Simulation summary

[PET-MAD-S 1.6 (machine-learned potential)] orthorhombic SrCaRh4Sn4 in Cmmm, orthorhombic: bulk modulus = 77 GPa